Simulation summary

We ran HSEsol on MnCo2In3 [P4/mmm] and found that its calculated band gap is 0.0 eV.
When CrFe2Cu [I4/mmm] is calculated with DFT-r2SCAN (remark: doubtful), the magnetic moment is 0.6 μB/atom.
When EuGaSi [P63/mmc] (with the lattice vectors of EuGaGe) is calculated with DFT-PBEsol, the mean distance to the nearest neighbour is 2.678 Å and the mean distance from the Si site to its 3 nearest neighbours is 2.454 Å.
We ran r²SCAN+rVV10 on InZnI3 [C2/m] and found that its volume is 38 Å³/atom.
When C10H5Cl2NO2 [P-1] (pressurized to 3 GPa) is calculated with HSE06+D3, the longest distance from H to its first shell of neighbours is 1.082 Å and the change in volume is -15.07 %.
We ran DFT-HSE06 on CaMg2CrSe4 [Fmmm] (remark: not the ground state) and found that its magnetic moment is 0.0 μB/atom.
We ran RPA@PBEsol on Fe2InSi [P4/mmm] (remark: doubtful: it includes the strain energy of another functional's geometry) and found that its formation energy is 0.0 eV/atom.
We ran MACE-MPA-0 (machine-learned potential) on ScMnCu2 [P4/mmm] (remark: doubtful: it relaxed to a cell whose proportions differ from the given one's by over 8%) and found that its bulk modulus is 93 GPa.
We ran DFT-r2SCAN on Sc2BC2 [I4/mmm] (remark: without LO-TO splitting) and found that its highest zone-center phonon is 1339 cm-1.
We ran DFT-r2SCAN on Pt8Sn [I4/mmm] (+1.6% biaxial strain in (110), no Poisson relaxation) and found that its mean distance to the nearest neighbour is 2.828 Å, its shortest distance from Sn to its first shell of neighbours is 2.831 Å and its longest distance from Sn to its first shell of neighbours is 2.862 Å.
When Ca4CoSe5 [R-3m] is calculated with MACE-MPA-0 (machine-learned potential) (remark: without LO-TO splitting), the highest zone-center phonon is 258 cm-1.
When Al2CO [R-3m] is calculated with DFT-r2SCAN, the formation energy is -1.5 eV/atom.